{"compound": "tetragonal Pd3Ag2Cu7", "space_group": "P-4m2", "method": "WC", "remark": "doubtful", "density of states N(E) averaged over approximately E_F ± 0.4 eV [states/eV per atom]": 0.345}
{"compound": "Hf2Ti5N7", "space_group": "C2/m", "system": "C2/m order with 52% unlike pairs", "method": "PBE", "density of states N(E) averaged over approximately E_F ± 0.4 eV [states/eV per atom]": 0.426}
{"compound": "rhombohedral In6GaSb7", "space_group": "R3m", "system": "(0001)-plane biaxial strain: +0.8%", "method": "revPBE", "remark": "doubtful", "density of states N(E) averaged over approximately E_F ± 0.4 eV [states/eV per atom]": 0.045}
{"compound": "orthorhombic Pt10In2CTe", "space_group": "Pmmm", "method": "optB88-vdW", "density of states N(E) averaged over approximately E_F ± 0.4 eV [states/eV per atom]": 0.368}
{"compound": "trigonal NbSi5C3Ge3", "space_group": "P3m1", "system": "(0001)-plane biaxial strain: +2.4%", "method": "GFN1-xTB (tight binding)", "density of states N(E) averaged over approximately E_F ± 0.4 eV [states/eV per atom]": 0.517, "E_strained − E_unstrained [meV per atom]": 8.652, "mean in-plane stress (negative in compression) [GPa]": 3.397}
{"compound": "Re2WMoO12", "space_group": "P4mm", "system": "-0.8% biaxial strain in the (001) plane", "method": "PBEsol", "density of states N(E) averaged over approximately E_F ± 0.4 eV [states/eV per atom]": 0.164, "mean in-plane stress (negative in compression) [GPa]": -4.361}
{"compound": "SrSiSb", "space_group": "R3", "system": "at 1.5 GPa", "method": "PBE", "density of states N(E) averaged over approximately E_F ± 0.4 eV [states/eV per atom]": 0.426}
{"compound": "triclinic CaZrC4", "space_group": "P-1", "method": "PBEsol", "density of states N(E) averaged over approximately E_F ± 0.4 eV [states/eV per atom]": 0.229}
{"compound": "cubic RbW2O6", "space_group": "Fd-3m", "system": "(001)-plane biaxial strain: +0.8%", "method": "LDA", "remark": "doubtful: the average over energy may be far from the value at the Fermi level itself, and can even change the other way", "density of states N(E) averaged over approximately E_F ± 0.4 eV [states/eV per atom]": 0.502}
{"compound": "orthorhombic Ti3Cu2Ag", "space_group": "Pmmn", "method": "LDA", "density of states N(E) averaged over approximately E_F ± 0.4 eV [states/eV per atom]": 0.587}
{"compound": "orthorhombic HfNbTi2O8", "space_group": "Cmm2", "system": "at 2.5 gigapascals", "method": "optB88-vdW", "remark": "doubtful", "density of states N(E) averaged over approximately E_F ± 0.4 eV [states/eV per atom]": 0.343, "spin polarization near E_F [%]": 37.88}
{"compound": "orthorhombic HfNb3O8", "space_group": "Immm", "system": "-2.4% equibiaxial strain in (001), other strain components zero", "method": "PBE", "density of states N(E) averaged over approximately E_F ± 0.4 eV [states/eV per atom]": 0.429}
{"compound": "monoclinic GeCSe4", "space_group": "C2/m", "system": "in the SnCSe4 lattice", "method": "WC", "density of states N(E) averaged over approximately E_F ± 0.4 eV [states/eV per atom]": 0.391}
{"compound": "orthorhombic ordered Ge0.5Sn0.5Se2", "space_group": "Imma", "system": "in the TiSnSe4 lattice", "method": "MS2", "density of states N(E) averaged over approximately E_F ± 0.4 eV [states/eV per atom]": 0.160}
{"compound": "orthorhombic AgRu", "space_group": "Ama2", "method": "PW91", "density of states N(E) averaged over approximately E_F ± 0.4 eV [states/eV per atom]": 1.111}
{"compound": "monoclinic Ta2WC3", "space_group": "C2/m", "method": "PBE", "density of states N(E) averaged over approximately E_F ± 0.4 eV [states/eV per atom]": 0.357}
{"compound": "monoclinic ZrTaSe2Te2", "space_group": "Cm", "method": "PBE", "density of states N(E) averaged over approximately E_F ± 0.4 eV [states/eV per atom]": 0.508}
{"compound": "Pt3Pd2Ni3Si4", "space_group": "Pm", "method": "PBE", "density of states N(E) averaged over approximately E_F ± 0.4 eV [states/eV per atom]": 0.212}
{"compound": "trigonal Ti5SSe5Te4", "space_group": "P3m1", "method": "optB86b-vdW", "remark": "doubtful: the average over energy may be far from the value at the Fermi level itself, and can even change the other way", "density of states N(E) averaged over approximately E_F ± 0.4 eV [states/eV per atom]": 0.442}
{"compound": "orthorhombic TaNbW2Se8", "space_group": "Pmm2", "system": "-3.6% equibiaxial strain in (010), other strain components zero", "method": "r²SCAN+D3(BJ)", "density of states N(E) averaged over approximately E_F ± 0.4 eV [states/eV per atom]": 0.361, "E_strained − E_unstrained [meV per atom]": 42.95, "mean in-plane stress (negative in compression) [GPa]": -9.395}
{"compound": "ferberite (FeWO4)", "space_group": "P2/c", "system": "NSP calculation", "method": "PBE", "remark": "doubtful", "density of states N(E) averaged over approximately E_F ± 0.4 eV [states/eV per atom]": 0.619}
{"compound": "trigonal AuCu9Ga2", "space_group": "P3m1", "method": "PBEsol", "density of states N(E) averaged over approximately E_F ± 0.4 eV [states/eV per atom]": 0.309}
{"compound": "trigonal ZrNbN2", "space_group": "P3m1", "method": "r2SCAN", "density of states N(E) averaged over approximately E_F ± 0.4 eV [states/eV per atom]": 0.401}
{"compound": "monoclinic ordered Ta0.5Nb0.5W", "space_group": "C2/m", "system": "67% unlike-species pairs, C2/m ordering", "method": "WC", "density of states N(E) averaged over approximately E_F ± 0.4 eV [states/eV per atom]": 0.708}
{"compound": "trigonal WNbAl10", "space_group": "P312", "system": "under uniaxial strain of -1% in the [0001] direction", "method": "rev-vdW-DF2", "remark": "doubtful", "density of states N(E) averaged over approximately E_F ± 0.4 eV [states/eV per atom]": 0.295}
{"compound": "monoclinic PbGe5", "space_group": "C2/m", "system": "under uniaxial strain of +3% in the [100] direction", "method": "PBEsol", "density of states N(E) averaged over approximately E_F ± 0.4 eV [states/eV per atom]": 0.220, "axial stress under uniaxial loading (tensile positive) [GPa]": 2.211}
{"compound": "hexagonal Zr3Al3C5", "space_group": "P63/mmc", "system": "at 6 gigapascals", "method": "PBEsol", "density of states N(E) averaged over approximately E_F ± 0.4 eV [states/eV per atom]": 0.093}
{"compound": "orthorhombic Nb2WMoO8", "space_group": "Pmmm", "method": "PBEsol", "density of states N(E) averaged over approximately E_F ± 0.4 eV [states/eV per atom]": 0.465}
{"compound": "orthorhombic TiTaNbRu3", "space_group": "Pmm2", "system": "(001)-plane biaxial strain: -2.25%", "method": "r2SCAN", "density of states N(E) averaged over approximately E_F ± 0.4 eV [states/eV per atom]": 0.661, "mean in-plane stress (negative in compression) [GPa]": -8.897}
{"compound": "monoclinic TiTa5Ru6", "space_group": "P2/m", "system": "at 6 gigapascals", "method": "PBE", "density of states N(E) averaged over approximately E_F ± 0.4 eV [states/eV per atom]": 0.611}
{"compound": "orthorhombic HfNb7N8", "space_group": "Cmmm", "method": "revTPSS", "density of states N(E) averaged over approximately E_F ± 0.4 eV [states/eV per atom]": 0.429}
{"compound": "monoclinic VHf2TaO8", "space_group": "P2/m", "method": "LDA", "remark": "doubtful", "density of states N(E) averaged over approximately E_F ± 0.4 eV [states/eV per atom]": 0.350, "spin polarization near E_F [%]": 78.43}